DFT results

4H-SiC, point defect In_Si, 4H polytype, Si(h) site, q = -1, no phonon-carrier scattering, defect concentration 1×10²⁰ cm⁻³, T = 300 K, RTA | PBEsol (partly with r²SCAN force constants) + T-matrix and Boltzmann transport (remark: the same calculation in r2SCAN missed its lab check on dopants that give free carriers; the defect's scattering is probably a little low; from a small supercell, whose images affect the defect strongly) | frequency up to which the spectral thermal conductivity integrates to 50% of κ_lat 2.6 THz | cutoff phonon mean free path for 50% accumulation of κ_lat 640 nm
h-BN, point defect Sr_B | r²SCAN+rVV10 | Bader charge on Sr for defect charge state q = +1 1.55 e | Bader charge on Sr for defect charge state q = 0 1.51 e | Bader charge on Sr for defect charge state q = -1 1.48 e
wet-chemical oxidation of the Ge-H bond in Ge(GeH3)F2-H (cluster model for Ge) with an aqueous H2O2 solution, stepwise oxidative pathway, 1 M etchant, 3 added explicit waters | r²SCAN-D4/SMD//B3LYP-D4 (remark: this method missed its lab check; the change with temperature is unreliable; ωB97M-V's barriers for Ge and SiGe are far above those from measured etch rates) | per-bond log10 TST rate (rate in s⁻¹) for 1 M etchant at T = 80 °C -1.7
HfN in Fm-3m, Al on N's site | DFT-r2SCAN (remark: not checked against measurements) | Al impurity formation energy, referenced to bulk Al and N2 8.50 eV
MgO in Fm-3m, Sb on Mg's site, charge +1 | PBEsol (partly with r²SCAN force constants) + T-matrix (remark: not checked against measurements; the defect's scattering is probably a little low; a weak resonance can come from the cell's size) | frequency of resonant phonon scattering 4.0 THz
P21/c Hf0.5Zr0.5O2 with 6.25% of the cations replaced by Er, charge-balanced by O vacancies at 1.56% site concentration, lattice-matched to the polar phase's (001) plane under -2% biaxial strain, own minimum-energy orientation, cation disorder from a single Hf15Zr15Er2O63 SQS | DFT (LDA) (remark: not checked against measurements) | shortest lattice parameter of the pseudocubic cell 4.911 angstrom | pseudocubic lattice parameter bpc, with apc ≤ bpc ≤ cpc 5.102 angstrom | longest pseudocubic axis 5.336 angstrom
HNMe2 adsorbed on α-cristobalite SiO2(101) with 2.4 OSiMe3 and 2.4 OH per nm², molecular adsorbate, areal density 0.61 nm⁻² | HSE06-D3//r²SCAN+rVV10 (remark: not checked against measurements; distant slab atoms move, so it may depend on the cell's size; one of several forms of this termination) | adsorption energy (negative if bound) -0.66 eV
Pt3Sb2 in #72, structure optimized with r2SCAN, axes chosen so that b > a > c | r²SCAN + SOC | product of bulk resistivity and electron mean free path for current along a, with constant mean free path 28.6 ×10⁻¹⁶ Ω m² | ρ₀λ product along b (constant mean free path approximation) 22.8 ×10⁻¹⁶ Ω m² | ρλ along the c axis at constant λ 24.6 ×10⁻¹⁶ Ω m² | resistivity-mean free path product ρλ in the constant-λ approximation (from the orientationally averaged conductivity) 25.1 ×10⁻¹⁶ Ω m²
Au in #225, freestanding 1.24-nm-thick (100)-oriented thin film, 6 monolayers | PBEsol on rescaled r²SCAN geometries (remark: not checked against measurements) | excess energy with respect to bulk at 0 K 0.205 eV per atom | excess energy normalized by the nominal surface area at 0 K 1.18 J/m^2
amorphous Ga2O3, O atom (bonded to 3 Ga; 2.68 Å from the defect) at an O vacancy holding one H (charge -1; as H on metal; the missing O was bonded to 3 Ga; nearest metals Ga at 1.7 Å, Ga at 1.9 Å, Ga at 2.2 Å, Ga at 2.7 Å and Ga at 3.2 Å) | LAK on r²SCAN geometries (remark: such values missed their lab check; a learned potential made the glass; metals trap two of the electrons, and in HSE06 such forms are almost never as stable as charge +1) | ¹⁷O quadrupole coupling constant (C_Q) 5.52 MHz
gaseous [(LiBr)2]⁻, doublet, rearranged, anion of: lithium bromide dimer | ωB97X-D3(BJ) | least positive Hirshfeld spin population of any bromine atom 0.00 | maximum Hirshfeld net spin (α − β) at any one bromine centre 0.03
(11-20) 180° domain wall in wurtzite Al0.833Mg0.083Ti0.083N, armchair inversion domain wall, one random 240-site supercell | LDA on r²SCAN+rVV10 geometries (remark: not checked against measurements) | domain wall formation energy per unit area 276 mJ/m² | average barrier to domain-wall displacement by one step with the wall constrained to stay planar 226 mJ/m²
zinc-blende Si0.5Ge0.5, point defect B_i, an ordered alloy, charge -1, atom: B with 3 Si at 2.01 to 2.06 Å and 1 Ge at 2.06 Å, part of the defect | PBEsol ΔSCF on r²SCAN geometries (remark: such values missed their lab check, which had only other elements; one k-point can split like atoms by about 0.3 eV) | B 1s BE shift referenced to the boron-on-germanium defect with charge -1 -0.55 eV
the reaction NH2CH2CH2N* → NHCH2CH2N* + H* on Al/Ni-terminated NiAl(110) | RPBE//rev-vdW-DF2 (remark: not checked against measurements) | surface reaction energy ΔE, each adsorbate in its own cell 0.24 eV
non-crystalline In–Ga–Zn oxide with [In]:[Ga]:[Zn] = 1:1:4, O atom (neighbours Zn at 1.89 Å (which has 4 O), Zn at 1.92 Å (4 O), Zn at 1.94 Å (4 O); 2.44 Å from the defect) at interstitial H (charge -1; as H on metal; nearest metals Zn at 1.7 Å, Zn at 1.8 Å, Zn at 2.4 Å, Zn at 2.6 Å and Zn at 2.6 Å) | r²SCAN ΔSCF (remark: not checked against measurements; a learned potential made the glass; usually not the lowest form at this charge; without the cell's charged background, about 0.2 eV higher per unit of positive charge) | EB(O 1s) − ⟨EB(O 1s, defect-free film)⟩ -0.71 eV
second transition state in the aqueous cleavage of the Zr-O bond of Zr(OH)3-OZr(OH)3 (a cluster model of ZrO2) by HF2⁻ with NH4⁺, 3 further explicit waters, etchant at 1 mol/L, its parts already together, a path on which the metal first binds the new group; at this point: 2 H transfers | ωB97M-V/SMD//B3LYP-D4 | Wiberg bond index (WBI) for the Zr-O bond to the departing group 0.51 | IAO charge on the central Zr atom 1.77 e | leaving-oxygen IAO charge -0.82 e
wurtzite-structure GaN with 8.33% of its cation sites occupied by Sc, (0001) film, biaxial strain ε = -2%, one Ga44Sc4N48 quasirandom cell, no domain walls | DFT (LDA) (remark: not checked against measurements) | elastic modulus C11 368 GPa | elastic modulus C12 168 GPa | elastic modulus C13 122 GPa | elastic modulus C33 404 GPa | elastic modulus C44 83 GPa
3C-SiC (F-43m) with Te on 1.56% of the Si sites (7.6×10²⁰ cm⁻³), periodic array of neutral dopants, at the undoped r2SCAN lattice, no spin-orbit coupling | LAK on r²SCAN geometries (remark: the same calculation in HSE06 missed its lab check) | Fermi level relative to the valence band maximum 2.593 eV | m*_opt (electrons) 0.387 m_e | bare free-carrier plasmon energy 2.32 eV
ZnO, Va_Zn–Mg_Zn center, charge 0, spin 1, about C1 symmetry, nucleus: O with 3 Zn at 2.00 to 2.01 Å, 3.66 Å from the atom with the most spin | PBEsol on HSE06 geometries | Fermi contact hyperfine coupling a_iso of ¹⁷O -8.60 MHz | ¹⁷O dipolar hyperfine coupling T (A∥ = a_iso + 2T) -27.8 MHz | CQ(¹⁷O) -2.76 MHz | site spin magnetisation (Voronoi-cell integration) 0.413 electrons
Ta(CH3C(CH2)CH3)I4 adsorbed on Al-terminated Al3Ta(110) | rev-vdW-DF2 | d_max(C-C) within the adsorbate 1.56 angstrom | maximum Ta–I bond distance in the adsorbate 3.23 angstrom
hexagonal La2O3 in #164, point defect Va_La, total spin moment of 1 μB in the 0 charge state and 0 μB in the -1 charge state, with a metastable structure in the -1 charge state | DFT-r2SCAN (remark: the same atoms are lower as another defect; from an extrapolated curve; such values missed their lab check) | ΔE_rel at q = 0, initial geometry q = -1 0.86 eV | Huang–Rhys S of the final charge state 0 after a vertical transition at the geometry of charge state -1 30
phosphorus segregated at the Mo(001)∥TiN(001) coincidence interface, A = 0.79 nm² per solute, coincidence lattice of 8:9 surface meshes, azimuthal rotation 45°, TiN strained by -0.7% and -0.7% | DFT-r2SCAN (remark: not checked against measurements; an idealized interface, with no sites tried inside the TiN) | E_seg,FS (solute, bulk Mo substitutional site to Mo fracture surface, negative if bound) -3.56 eV
(Mg, Si)-codoped w-AlN with Mg on 16.7% and Si on 16.7% of cation sites, (0001) film, +1% biaxial strain, one Al32Mg8Si8N48 SQS | DFT-PBEsol (remark: not checked against measurements) | longitudinal acoustic velocity along c (open circuit) 10.17 km/s
amorphous TiO2 film surface with an areal OH density of 4.1/nm², full inhibitor layer of aniline (bound by aniline + OH* → C6H6N* + H2O), 1.46 nm² slab cell, inhibitor loading 2.7 molecules/nm² | HSE06-D3(BJ)//r²SCAN+rVV10 (remark: r2SCAN+rVV10 missed its lab check on layers' densities and losses; one patch of a glass that a learned potential made; the full layer is unfavourable at 200 °C and 100 Pa) | average energy change of the reaction per molecule 0.14 eV | adsorption reaction energy of the weakest-bound molecule in the layer (negative = exothermic) 0.08 eV
gaseous InMe2F, name: fluorodimethylindium | ωB97M-V//ωB97X-D3(BJ) | C 2p character of the orbital vacated on vertical ionization 74 % | F 2p character of the orbital vacated on vertical ionization 8 % | In 5p character of the orbital vacated on vertical ionization 7 % | H 1s character of the orbital vacated on vertical ionization 4 % | rms radius of the hole orbital for vertical ionization 2.1 angstrom
bond cleavage in SiH2N(CH3)2* yielding N(CH3)2* and SiH2* on the Sc/Si-terminated (010) facet of ScSi (axes chosen so that c < a < b) | harmonic transition-state theory on r²SCAN+rVV10//rev-vdW-DF2 (remark: the same calculation in rev-vdW-DF2 missed its lab check on barriers; the program warned about an electronic state; no saddle, as the path falls straight to the products) | log10(kf/s⁻¹) at 200 °C 10.8 | log10(kf/s⁻¹) at 300 °C 11.2 | log10(kf/s⁻¹) at 400 °C 11.4 | log10 of the reverse rate constant in s⁻¹ at 300 °C, per site at unit coverages 8.6
gas-phase dissociative ionization e⁻ + Ge(SMe)4 → Ge(SMe)3 + SMe⁺ + 2 e⁻ | B2GP-PLYP-D3(BJ)//ωB97X-D3(BJ) (remark: not checked against measurements) | reaction threshold energy from thermochemistry at 0 K 12.27 eV
Al2Cu in #140, substitutional-interstitial Ti-C pair (Ti on the Al site), θ phase structure, 96-site supercell, 4.62 Å apart, sharing 1 host neighbour, C beside 4 Al | PBEsol on rescaled r²SCAN geometries (remark: not checked against measurements; the interaction reaches far, so further shells and periodic images may matter) | E_bind (> 0 attractive, < 0 repulsive) 0.144 eV
baddeleyite-type HfO2, point defect Se_O, q = 0, 3-fold coordinated O site, host O–Hf bond lengths 2.04–2.14 Å | DFT-r2SCAN (remark: such values missed their lab check) | initial-state O 1s core-level binding energy shift relative to the pristine crystal for an atom 2.7 Å from the defect center -0.20 eV | O 1s binding energy shift from the defect-free crystal in the initial-state approximation, for one atom 2.8 Å from the defect centre (lower value of 2 site types at this distance) -0.24 eV | average initial-state O 1s core-level shift (CLS, binding-energy scale) from pristine bulk for 2 atoms in the shell 2.8 Å from the defect center, higher in value of the shell's 2 environments -0.07 eV | initial-state O 1s core-level binding energy shift relative to the pristine crystal, averaged over 2 atoms at 2.9 Å from the defect center (lower value of 2 inequivalent site types at that distance) -0.14 eV | initial-state O 1s core-level binding energy shift relative to the pristine crystal for an atom 2.9 Å from the defect center (higher value of 2 inequivalent site types at that distance) 0.03 eV | initial-state O 1s core-level binding energy shift relative to the pristine crystal for an atom 3.0 Å from the defect center 0.00 eV
trisilylamine adsorbed on bare monoclinic ZrO2(-111), molecular adsorbate, areal density 0.75 nm⁻² | ωB97M-V//r²SCAN+rVV10 (remark: not checked against measurements; at best metastable, as a reacted form is lower in r2SCAN+rVV10) | adsorption energy (negative if bound) -1.72 eV
the reaction CH3F* → CH3* + F* on Al-terminated γ-TiAl(110) | optB88-vdW//rev-vdW-DF2 (remark: not checked against measurements) | surface reaction energy ΔE, each adsorbate in its own cell -1.81 eV
gas-phase reaction MoO2Br2 + Si(NH2)(OSiH3)3 → MoO(NHSi(OSiH3)3)(OH)Br2, second reactant: a molecular model of an amino group on oxide; surface modeled: silicon oxynitride | ωB97X-D3(BJ) (remark: the new group bends back onto the metal, which a surface may not allow) | net atomic charge of Mo in the product from Hirshfeld population analysis 0.85 e